* PbHgMnO4 in Imma: r²SCAN+U calculated band gap 0.00 eV
* ZnVSi2O6 in #15: HSE06 hybrid DFT calculated band gap 2.52 eV
* Rb2MnSc2Se6 in C2/m: r²SCAN+rVV10 calculated band gap 0.41 eV
* FeSnF4 in C2/c: HSE06 hybrid DFT calculated band gap 2.43 eV
* Sr3CaSb2O9 in #14: HSE06 hybrid DFT calculated band gap 3.48 eV
* CaMn2P2 in #139: HSE06 hybrid DFT calculated band gap 0.77 eV
* PtGeO4 in #65: HSE06 hybrid DFT calculated band gap 1.25 eV
* La[B(OH)4](SO4)·H2O in #2: HSE06 hybrid DFT calculated band gap 7.75 eV
* K2SrCdBi2 in Pmc21: HSE06 hybrid DFT calculated band gap 0.22 eV
* Rb2HfO2(OH)2 in #12: HSE06 hybrid DFT calculated band gap 5.49 eV
* Mn3(AsO4)2 in #14: HSE06 hybrid DFT calculated band gap 3.08 eV
* La2CrPdAs2O2 in #115: HSE06 hybrid DFT calculated band gap 0.00 eV